Calculated properties

HSE06 ΔSCF on r2SCAN geometries run on amorphous InGaZnO4 (cooled at 3 K/ps), In atom (with a share of the trapped electrons; neighbours O at 2.09, 2.31, 2.35 and 2.45 Å; nearest metal Ga at 2.82 Å; 1.87 Å from the defect) at an O vacancy (charge 0; the missing O was bonded to 1 In and 2 Ga; nearest metals Ga at 1.7 Å, In at 1.9 Å, Ga at 2.4 Å, In at 3.3 Å and Ga at 3.4 Å) (remark: not checked against measurements; a learned potential made the glass) finished: ΔEB(In 3d) with respect to the pristine-film In average = -0.02 eV
HSE06 ΔSCF on r2SCAN geometries run on amorphous indium-zinc oxide (1:2 In:Zn), metal atom (of those within 4 Å) whose 1s level changes most at an O vacancy (charge +2) (remark: not checked against measurements; a learned potential made the glass; without the cell's charged background, about 0.2 eV higher per unit of positive charge; some sites aren't minima in HSE06; some sites include a lasting rearrangement of the glass) finished: site-averaged In 3d CLS (4 In sites, site BE minus mean In BE in the defect-free film) = 0.42 eV, ΔEB(In 3d) relative to the In average in the defect-free film (minimum of 4 In sites) = 0.23 eV, In 3d BE shift vs. the defect-free film's In mean (highest of 4 sites occupied by In) = 0.61 eV
r2SCAN ΔSCF run on amorphous 2:1:2 indium-gallium-zinc oxide, In atom (neighbours O at 2.08, 2.13, 2.19, 2.26, 2.28 and 2.29 Å; nearest metal Ga at 3.00 Å; 3.1 Å from the defect) at interstitial H (charge +1; as a hydroxyl; nearest metals Ga at 2.3 Å, Ga at 2.3 Å, Zn at 2.7 Å, In at 2.8 Å and Zn at 3.0 Å) (remark: not checked against measurements; a learned potential made the glass; without the cell's charged background, about 0.2 eV higher per unit of positive charge) finished: ΔEB(In 3d) with respect to the pristine-film In average = -0.09 eV
r2SCAN ΔSCF run on bixbyite diindium trioxide (space group Ia-3, no. 206), defect pair of magnesium replacing indium and an oxygen vacancy, charge +1, on the In site with 6 O at 2.13 to 2.23 Å, atom: In with 5 O at 2.09 to 2.15 Å, 2.4 Å from the defect (remark: such values missed their lab check, which had only other elements) finished: In 3d BE shift referenced to the same crystallographic site in the pristine host = 0.82 eV, In 3d core-level binding energy shift relative to the average over In sites in the perfect crystal = 0.78 eV, In 3d initial-state CLS vs. the equivalent site in defect-free bulk = 0.88 eV, final-state relaxation contribution to the In 3d BE shift from the perfect-lattice value at the same site = -0.06 eV
r2SCAN ΔSCF run on amorphous 3:1:2 indium-gallium-zinc oxide, In atom (with a share of the trapped electrons; neighbours O at 2.10, 2.19, 2.22 and 2.34 Å; nearest metal In at 2.81 Å; 3.29 Å from the defect) at interstitial H (charge -1; as a hydroxyl; nearest metals In at 2.6 Å, In at 2.7 Å, In at 3.0 Å, In at 3.0 Å and In at 3.1 Å) (remark: not checked against measurements; a learned potential made the glass; the structure isn't a minimum in HSE06; it may ionize in a larger cell; metals trap two of the electrons, and in HSE06 such forms are almost never as stable as charge +1; includes a lasting rearrangement of the glass; without the cell's charged background, about 0.2 eV higher per unit of positive charge) finished: ΔEB(In 3d) with respect to the pristine-film In average = -0.73 eV
r2SCAN ΔSCF run on amorphous 5:1:3 indium-gallium-zinc oxide, In atom (neighbours O at 2.05, 2.13, 2.22 and 2.30 Å; H at 1.89 Å; nearest metal Ga at 2.95 Å; 1.89 Å from the defect) at an O vacancy holding one H (charge +1; as H on metal; the missing O was bonded to 2 In and 1 Zn; nearest metals In at 2.1 Å, In at 2.1 Å, Zn at 2.2 Å, In at 3.2 Å and Zn at 3.2 Å) (remark: not checked against measurements; a learned potential made the glass; without the cell's charged background, about 0.2 eV higher per unit of positive charge) finished: ΔEB(In 3d) with respect to the pristine-film In average = 0.80 eV
r2SCAN ΔSCF run on amorphous In-Ga-Zn oxide (In:Ga:Zn = 10:1:1), random atom, defect-free (remark: not checked against measurements; a learned potential made the glass) finished: In 3d BE shift vs. the defect-free film's In mean (average of 8 sites) = 0.05 eV, In 3d binding energy minus its mean over In atoms in the defect-free film, lowest of 8 sites = -0.15 eV, highest In 3d core-level shift among 8 sites, relative to the mean In 3d binding energy of the defect-free film = 0.32 eV, site-to-site variation (1σ) in the In 3d core-level shift across 8 sites = 0.18 eV, In 3d XPS binding-energy shift from the element's average in the defect-free film (mean over the 4 sites 5-fold coordinated by O) = 0.13 eV, In 3d XPS binding-energy shift from the element's average in the defect-free film (mean over the 4 sites 6-fold coordinated by O) = -0.02 eV
LAK ΔSCF on r2SCAN geometries run on amorphous In-Ga-Zn oxide (In:Ga:Zn = 1:3:6), In atom (neighbours O at 2.08, 2.20, 2.21, 2.26, 2.27 and 2.27 Å; nearest metal Ga at 3.07 Å), defect-free, quenched sample 2 (remark: not checked against measurements; a learned potential made the glass) finished: ΔEB(In 3d) with respect to the pristine-film In average = -0.12 eV